crystal & symmetry & case & functional & remark & result \\
\hline
trigonal SnPt$_3$S$_6$Se$_2$ & P3m1 & I$_{Se}$ defect (site 2 of 2), 1-in-6 replacement & DFT-LDA & - & theoretical energy gap between occupied and unoccupied states 0.000 eV \\
hafnon (HfSiO$_4$) & - & (110) facet, d$_{slab}$ = 11.6 Å & HSE06@PBE & - & CBM depth below vacuum 2.8 eV \\
Sn2Si7Ge & Cm & - & MACE-MPA-0 (machine-learned potential) & - & longitudinal acoustic velocity (polycrystalline average) 5.778 km/s; transverse sound velocity v$_t$ of the polycrystalline aggregate 3.049 km/s; Θ$_D$ (elastic) 355.3 K \\
orthorhombic Ta-Mo compound TaMo$_2$ & Fmmm & - & DFT (PBE) & - & density of states N(E) averaged over approximately E$_F$ ± 0.2 eV 0.534 states/eV per atom; mean magnitude of the group velocity on the Fermi surface 7.292 10⁵ m/s \\
monoclinic TiPdPt$_2$Si$_3$Ge & Pm & - & DFT (PBEsol) & - & density of states N(E) averaged over approximately E$_F$ ± 0.4 eV 0.491 states/eV per atom \\
WMoS2Te2 & P3m1 & P substituting for Te (next to 3 Mo), 1 in 8 & DFT-LDA & doubtful: it includes the strain energy of another functional's geometry & substitution energy 0.2 eV \\
trigonal Nb-Co-Cu-Sn compound Nb$_2$CoCuSn$_2$ & P3m1 & - & PET-OMat-S (machine-learned potential) & - & volume 17 A^3/atom \\
rhombohedral ZnSnAsSb & R3m & - & PW91 & doubtful & density of states N(E) averaged over approximately E$_F$ ± 0.2 eV 0.037 states/eV per atom \\
LaPt3Ga2 & P6/mmm & Al substituting for Ga, 16.7% Al & r2SCAN meta-GGA & doubtful & density of states N(E) averaged over approximately E$_F$ ± 0.4 eV 0.365 states/eV per atom \\
BAlSb2 & R3m & - & PBE+D4 & doubtful: it includes the strain energy of another functional's geometry & E$_f$ 0.3 eV per atom \\
ordered W$_{0.5}$Mo$_{0.5}$S$_2$ & - & neutral V$_{Mo}$ defect in a sheet, supercell size: 36 atoms & DFT (PBE) & - & theoretical widest gap in the density of states around E$_F$ 0.645 eV; theoretical energy gap between occupied and unoccupied states 0.213 eV \\
Sc-Au compound ScAu$_2$ & - & thin (001)-oriented layer, approximately 13 Å thick & RPBE & - & WF 4.6 eV \\